LaMgBi (P4/nmm) by r²SCAN+rVV10 → density 6.75 g/cm³, cohesive energy 3.53 eV/atom, states at Fermi level 0.483 per eV per atom
KMoS2 (P2/m) by DFT-r2SCAN → formation energy -0.86 eV/atom
KCo3O6 (Pmm2) by DFT-r2SCAN → largest atomic moment 0.78 μB, magnetisation 0.00 T, lead of parallel spins over the best other order -10 meV per magnetic atom
Ca4Sb6O19 (I23) by DFT-HSE06 → calculated band gap 4.22 eV
Ti5Al7 (112) (C2/m) by DFT-r2SCAN → surface energy 1.79 J/m2
Cs2AgVSe2S2 (Fdd2) by DFT-r2SCAN → volume 33.1 Å³/atom
GaAl4S8 (F-43m) by r²SCAN+rVV10 → mean surface energy of the equilibrium shape 0.33 J/m², flatness of the equilibrium shape 1, elongation of the equilibrium shape 1, formation energy of a 5 nm particle -1.003 eV per atom
Ba3La2Sc5O13 (P4/mmm) by DFT-r2SCAN → formation energy -3.56 eV/atom
Ca3B2N4 (Cmce) by DFT-r2SCAN → magnetic moment 0.00 μB/atom
B2O3 (R-3c), (0001) surface by DFT-r2SCAN → ionization potential 7.54 eV
Hf2Zr2Hg2C3 (P-3m1) by DFT-r2SCAN → volume 16.0 Å³/atom
Ag3TaTe4 (P-43m) by r²SCAN+rVV10 → shear modulus 11 GPa, Young's modulus 27 GPa
delafossite CuCoO2 (R-3m), (01-12) surface, no spin by r²SCAN+U → surface energy 1.36 J/m2
PmAl3 (R-3m) by DFT-r2SCAN → volume 20.4 Å³/atom
CaMgO2 (Pnma) by DFT-r2SCAN → volume 11.8 Å³/atom
GaTi8N4 (I4/m) by DFT-r2SCAN → density 5.20 g/cm³, energy above competing phases 49 meV/atom, cohesive energy 5.96 eV/atom, states at Fermi level 0.51 per eV per atom